{"compound": "Al2(CN2)3", "space_group": "R-3c", "method": "r²SCAN", "enthalpy of formation [eV per atom]": -0.53}
{"compound": "Ca3Mn2O7", "space_group": "Cmc21", "method": "r2SCAN+U", "density ρ [g/cm^3]": 4.28, "energy above the convex hull of competing phases [meV atom⁻¹]": 5}
{"compound": "Hf2NbC3", "space_group": "Immm", "method": "r²SCAN", "average volume per atom [Å^3/atom]": 12.0}
{"compound": "K3In3Bi2", "space_group": "Cmcm", "system": "(111) surface", "method": "r²SCAN", "E_vac − EF [eV]": 2.62}
{"compound": "K2TiO3", "space_group": "Cmcm", "method": "r2SCAN+U", "enthalpy of formation [eV per atom]": -2.65, "measured": "formation enthalpy -1610 kJ/mol"}
{"compound": "Sc3TiO6(14-50)", "space_group": "R-3", "method": "r²SCAN", "remark": "may be polar", "surface energy σ [J m⁻²]": 1.51}
{"compound": "YScO3", "space_group": "Ibca", "method": "PBE0", "enthalpy of formation [eV per atom]": -3.71}
{"compound": "Y4O4S3", "space_group": "Amm2", "method": "r2SCAN with independent particles and HSE06's gap, at long wavelengths", "zero-frequency birefringence at the independent-particle level": 0.466, "zero-frequency IPA refractive index n(0)": 2.29}